Within r2SCAN meta-GGA, orthorhombic Y2Co2Zn [Immm, #71] is found to have a largest site-resolved magnetic moment of 1.43 μB, a magnetic polarization J of 0.26 T, a modulus of the electron spin polarization P(EF) of 16 % and a min(E_non-FM) − EFM of 24 meV per magnetic atom. Within r2SCAN meta-GGA, FeNi4Zn3 [P4/mmm] (remark: the magnetic order is undecided) is found to have a largest site-resolved magnetic moment of 3.13 μB, a magnetic polarization J of 0.00 T, a modulus of the electron spin polarization P(EF) of 0.00 % and a min(E_non-FM) − EFM of -2 meV per magnetic atom. Within HSE06 hybrid DFT, MnSn2O6 [P42/mnm] is found to have a largest site-resolved magnetic moment of 2.65 μB, a magnetic polarization J of 0.35 T and a min(E_non-FM) − EFM of 3 meV per magnetic atom. Within r2SCAN meta-GGA, rhombohedral Y3Se2 [R-3m, #166] is found to have a largest site-resolved magnetic moment of 0.18 μB, a magnetic polarization J of 0.07 T and a modulus of the electron spin polarization P(EF) of 41 %. pyrophanite (MnTiO3) [R-3] was studied in r2SCAN0, where its largest site-resolved magnetic moment equals 4.21 μB, its magnetic polarization J equals 0.00 T and its min(E_non-FM) − EFM equals -28 meV per magnetic atom. Experimentally, MnTiO3 (R-3) has an ordered moment of 4.55 μB (I, for Mn, neutron diffraction). Within r2SCAN meta-GGA, orthorhombic VFe3Al2 [Cmmm, #65] (remark: the magnetic order is undecided) is found to have a largest site-resolved magnetic moment of 1.73 μB, a magnetic polarization J of 0.00 T and a modulus of the electron spin polarization P(EF) of 0.00 %. Within r2SCAN meta-GGA, tetragonal Mn4FeAl5 [P4/mmm, #123] is found to have a largest site-resolved magnetic moment of 3.16 μB, a magnetic polarization J of 0.00 T, a modulus of the electron spin polarization P(EF) of 0.00 % and a min(E_non-FM) − EFM of -39 meV per magnetic atom. Within r2SCAN meta-GGA, orthorhombic Mn2Rh3Al [Cmmm, #65] is found to have a largest site-resolved magnetic moment of 3.87 μB, a magnetic polarization J of 0.00 T, a modulus of the electron spin polarization P(EF) of 0.00 % and a min(E_non-FM) − EFM of -35 meV per magnetic atom.